DFT results

reaction Co(iPr-amd)2* → Co(CH3CH(CH3)NC(CH3)NC(CH3)CH3)(iPr-amd)* + H* on Co/Si-terminated CoSi(100) precovered with 2.6 CH3 per nm², 1.56 nm² cell, iPr-amd: N,N'-diisopropylacetamidinate by harmonic transition-state theory on optB88-vdW//rev-vdW-DF2 (remark: the same calculation in rev-vdW-DF2 missed its lab check on clean surfaces' barriers; the barrier may be far too high, as the path may not begin at the reactant's lowest pose; may be too fast, as any rise to the separated fragments isn't counted) → decadic logarithm of the reactive sticking coefficient at 300 °C in the absence of blocking by the layer 0.0
bond-breaking step HCOOH* → COOH* + hydrogen adatom on ruthenium (0001) with a preadsorbed CO density of 5.9 nm⁻², A = 1.02 nm² by harmonic transition-state theory on r²SCAN+rVV10//rev-vdW-DF2 (remark: the same calculation in rev-vdW-DF2 missed its lab check on clean surfaces' barriers; the barrier may be too high, as the path starts above the reactants' lowest state; any barrier to entering the layer is left out) → decadic logarithm of the reactive sticking coefficient at 300 °C in the absence of blocking by the layer 0.0
the reaction Al(CH3CH(CH2)CH3)3* → Al(CH3CH(CH2)CH3)2* + CH3CH(CH2)CH3* on Al-terminated RuAl(100) precovered with 1.9 Me-amd per nm², 1.61 nm² cell, Me-amd: N,N'-dimethylacetamidinate by harmonic transition-state theory on RPBE//rev-vdW-DF2 (remark: the barrier may be far too high, as the path may not begin at the reactant's lowest pose; the saddle has no imaginary mode on a rigid slab; any barrier to entering the layer is left out; may be too fast, as any rise to the separated fragments isn't counted) → decadic logarithm of the reactive sticking coefficient at 300 °C in the absence of blocking by the layer -27.4
the reaction SiH2I2* → SiHI2* + H* on Si-terminated tetragonal WSi2(112) precovered with 6.4 CH per nm², 1.24 nm² cell by harmonic transition-state theory on optB88-vdW//rev-vdW-DF2 (remark: the same calculation in rev-vdW-DF2 missed its lab check on clean surfaces' barriers; the surface itself rearranges; the layer rearranges into a higher form than its reference, and a lower one may exist; any barrier to entering the layer is left out; the saddle is mainly another motion than the bond's breaking) → decadic logarithm of the reactive sticking coefficient at 300 °C in the absence of blocking by the layer -4.0
reaction Si3H8* → SiH3SiH2* + SiH3* on Si-terminated MnP-type RhSi(011) (axes b < a < c) precovered with 10.1 F per nm², A = 1.58 nm² by harmonic transition-state theory on rev-vdW-DF2 (remark: this method missed its lab check on clean surfaces' barriers; the layer has a lower arrangement that the search missed; the surface itself rearranges; counts from the reactant's rearranged layer; the top may be too high, as its layer is in a higher form than the reactant's; may include a further rebuilding of the surface; only an estimate, as no saddle converged) → decadic logarithm of the reactive sticking coefficient at 300 °C in the absence of blocking by the layer -7.9
reaction Rh(C2H4)2(acac)* → Rh(C2H4)2* + acac* on Rh(111) precovered with 11.4 Al per nm², 1.57 nm² cell, acac: acetylacetonate by harmonic transition-state theory on rev-vdW-DF2 (remark: this method missed its lab check on clean surfaces' barriers; the layer has a lower arrangement that the search missed; the surface itself rearranges; the search may have missed a lower arrangement of the layer; may be too fast, as any rise to the separated fragments isn't counted) → log10 of the reaction probability per gas-surface collision at 300 °C 0.0
cleavage of adsorbed AlH(CH3)2 to adsorbed Al(CH3)2 plus adsorbed H on Al/Ni-terminated NiAl(110) precovered to 2.4 dmap per nm², 1.64 nm² cell, dmap: 1-dimethylamino-2-propoxide by harmonic transition-state theory on optB88-vdW//rev-vdW-DF2 (remark: the same calculation in rev-vdW-DF2 missed its lab check on clean surfaces' barriers; the layer has a lower arrangement that the search missed; any barrier to entering the layer is left out; only an estimate, as no saddle converged) → decadic logarithm of the reactive sticking coefficient at 300 °C in the absence of blocking by the layer 0.0
elementary step CH3CH2OH* → CH3CHOH* + H* on the Ir(111) surface precovered by 2.5 Me-amd nm⁻², 1.61 nm² cell, Me-amd: N,N'-dimethylacetamidinate by harmonic transition-state theory on rev-vdW-DF2 (remark: this method missed its lab check on clean surfaces' barriers; any barrier to entering the layer is left out) → decadic logarithm of the reactive sticking coefficient at 300 °C in the absence of blocking by the layer -3.5
bond-breaking step HCOOH* → HCOO* + hydrogen adatom on molybdenum (110) with a preadsorbed N(CH3)2 density of 4.5 nm⁻², A = 1.12 nm² by harmonic transition-state theory on optB88-vdW//rev-vdW-DF2 (remark: the same calculation in rev-vdW-DF2 missed its lab check on clean surfaces' barriers; the barrier may be too high, as the path starts above the reactants' lowest state; the layer rearranges into a higher form than its reference, and a lower one may exist; any barrier to entering the layer is left out) → decadic logarithm of the reactive sticking coefficient at 300 °C in the absence of blocking by the layer 0.0
reaction RhCl(CO)2* → Rh(CO)2* + Cl* on Al/Rh-terminated RhAl(110) precovered with 5.9 Cl per nm², A = 1.01 nm² by harmonic transition-state theory on r²SCAN+rVV10//rev-vdW-DF2 (remark: the same calculation in rev-vdW-DF2 missed its lab check on clean surfaces' barriers; the saddle has no imaginary mode on a rigid slab; may be too fast, as any rise to the separated fragments isn't counted) → decadic logarithm of the reactive sticking coefficient at 300 °C in the absence of blocking by the layer 0.0
dissociation of adsorbed SiHCl3 into adsorbed SiCl3 and adsorbed H on the Si-terminated (011) surface of PtSi (b < a < c setting) precovered with 17.7 Pt per nm², A = 1.58 nm² by harmonic transition-state theory on RPBE//rev-vdW-DF2 (remark: the saddle is mainly another motion than the bond's breaking; may be too fast, as any rise to the separated fragments isn't counted) → log10 of the reaction probability per gas-surface collision at 300 °C -7.1
Co(CH2CHCH2)(CO)3* → Co(CO)3* + CH2CHCH2* on Co-precovered, Si-terminated CoSi2(111) (6.1 Co/nm²), A = 1.49 nm² by harmonic transition-state theory on rev-vdW-DF2 (remark: this method missed its lab check on clean surfaces' barriers; the barrier may be far too high, as the path may not begin at the reactant's lowest pose; a lower path, on which other bonds change too, may exist; only an estimate, as no saddle converged; may be too fast, as any rise to the separated fragments isn't counted) → log10 of the reaction probability per gas-surface collision at 300 °C 0.0
RuCl4* → RuCl3* + Cl* on Ru/Si-terminated RuSi(110) (CsCl-type) with 4.1 I per nm² already adsorbed, A = 0.97 nm² by harmonic transition-state theory on rev-vdW-DF2 (remark: this method missed its lab check on clean surfaces' barriers; the saddle has no imaginary mode on a rigid slab; the layer rearranges into a higher form than its reference, and a lower one may exist; may be too fast, as any rise to the separated fragments isn't counted) → decadic logarithm of the reactive sticking coefficient at 300 °C in the absence of blocking by the layer 0.0
Si2H6(ads) → SiH3SiH2(ads) + H(ads) on Si-terminated NbSi2(10-12), CH3-precovered at 7.8 nm⁻², A = 1.53 nm² by harmonic transition-state theory on optB88-vdW//rev-vdW-DF2 (remark: the same calculation in rev-vdW-DF2 missed its lab check on clean surfaces' barriers; the surface itself rearranges; the layer rearranges into a higher form than its reference, and a lower one may exist; may include a further rebuilding of the surface; any barrier to entering the layer is left out; only an estimate, as no saddle converged) → decadic logarithm of the reactive sticking coefficient at 300 °C in the absence of blocking by the layer -4.6
Si3H8* scission to SiH3SiH2SiH2* + H* over Ni-terminated δ-phase Ni2Si (100) (lattice axes b < a < c) carrying 2.9 preadsorbed PF3 per nm², A = 1.05 nm² by harmonic transition-state theory on optB88-vdW//rev-vdW-DF2 (remark: the same calculation in rev-vdW-DF2 missed its lab check on clean surfaces' barriers; the layer rearranges into a higher form than its reference, and a lower one may exist) → decadic logarithm of the reactive sticking coefficient at 300 °C in the absence of blocking by the layer 0.0
decomposition of SiH4* to SiH3* + H* on Ni/Si-terminated NiSi(111) preloaded with 1.9 (Cp)/nm², A = 1.54 nm² by harmonic transition-state theory on r²SCAN+rVV10//rev-vdW-DF2 (remark: the same calculation in rev-vdW-DF2 missed its lab check on clean surfaces' barriers; the surface itself rearranges; any barrier to entering the layer is left out) → decadic logarithm of the reactive sticking coefficient at 300 °C in the absence of blocking by the layer 0.0
the reaction Si2H6* → SiH3SiH2* + H* on Si-terminated Mo3Si(110) precovered with 3.7 N(CH3)2 per nm², 1.35 nm² cell by harmonic transition-state theory on RPBE//rev-vdW-DF2 (remark: the saddle has no imaginary mode on a rigid slab; the layer rearranges into a higher form than its reference, and a lower one may exist; the search may have missed a lower arrangement of the layer) → decadic logarithm of the reactive sticking coefficient at 300 °C in the absence of blocking by the layer -3.7
the reaction AlH3(N(CH3)3)* → AlH2(N(CH3)3)* + H* on Al/Sc-terminated Al3Sc(111) precovered with 5.2 I per nm², 1.16 nm² cell by harmonic transition-state theory on rev-vdW-DF2 (remark: this method missed its lab check on clean surfaces' barriers; may be too fast, as any rise to the separated fragments isn't counted) → decadic logarithm of the reactive sticking coefficient at 300 °C in the absence of blocking by the layer 0.0
CuCl* → Cu* + Cl* on θ-CuAl2(001) (Al-terminated) with 6.2 C2H5/nm² preadsorbed, A = 1.46 nm² by harmonic transition-state theory on rev-vdW-DF2 (remark: this method missed its lab check on clean surfaces' barriers; the layer has a lower arrangement that the search missed; the surface itself rearranges; any barrier to entering the layer is left out) → decadic logarithm of the reactive sticking coefficient at 300 °C in the absence of blocking by the layer 0.0